crystal & space group & case & functional & result & experiment \\
\hline
Na2LiFe3O6 & C2/m & - & HSE06 hybrid DFT & mean nearest-neighbour (NN) distance of sodium for a coordination number of 6 2.318 angstrom; mean nearest-neighbour (NN) distance of lithium for a coordination number of 6 2.276 angstrom & - \\
CsS$_2$Sb & R-3m, rhombohedral & - & GGA-PBEsol & bulk modulus 43 GPa & - \\
BiGaO3 & Cm & +1% biaxial strain in the (001) plane & MGGAC & calculated smallest valence-to-conduction band gap at the same k-point 3.717 eV & - \\
As$_4$CdHgSr$_4$ & Cm, monoclinic & +1% biaxial strain in the (001) plane, other dimensions held & DD-RSH-CAM+SOC & calculated bandgap 0.83 eV & - \\
NbS & P6$_3$/mmc, hexagonal & started as wurtzite & PBEsol+SOC & mean magnitude of the group velocity on the Fermi surface 3.663 10⁵ m/s & - \\
GaSe & C2/m, monoclinic & - & r2SCAN+D3(BJ) & density 4.917 g/cm3; avg. NN distance r$_{NN}$ 2.452 angstrom; a-axis length 10.10 angstrom; cell length b 3.776 angstrom; unit-cell edge length c 5.477 angstrom; cell angle beta (conventional cell) 105.9 degrees & GaSe (hexagonal (lamellar)): density = 5.01 g/cm³ \\
As$_4$B$_2$GaIn & Amm2, orthorhombic & - & GGA-PBEsol & isotropic shear modulus μ (Hill approximation) 51.16 GPa; Hill-averaged Young's modulus 128.4 GPa; ν (Hill average) 0.255; empirically estimated Vickers hardness 7.726 GPa; longitudinal sound velocity v$_l$ (polycrystalline) 5.299 km/s; S-wave velocity of the polycrystalline material 3.038 km/s & - \\
Hg2ZnTe3 & Imm2 & - & r2SCAN meta-GGA & ΔE$_f$ -0.31 eV/atom & - \\
diamond cubic Sn & - & - & GGA-PBEsol & N(E) within ~0.4 eV of E$_F$ 0.090 states/eV per atom; maximum phonon frequency at Γ (simulation cell) 182.4 cm-1 & - \\
Ru$_3$W & P4/mmm, tetragonal & - & GGA-PBEsol & N(E) within ~0.2 eV of E$_F$ 0.966 states/eV per atom; isotropic shear modulus μ (Hill approximation) 165.4 GPa; Hill-averaged Young's modulus 426.0 GPa; direction-averaged Drude plasma frequency 7.221 eV; in-plane Drude plasma frequency 7.766 eV; unscreened plasma frequency along c 5.986 eV & - \\
AlGa$_3$O$_8$Zn$_2$ & R-3m, rhombohedral & - & SevenNet-l3i5 (machine-learned potential) & ΔE$_f$ -1.99 eV/atom & - \\
Be$_2$Se$_3$TeZn$_2$ & Pm, monoclinic & +2% biaxial strain in the (100) plane & PET-MAD-S 1.6 (machine-learned potential) & average volume per atom 21.9 Å^3/atom & - \\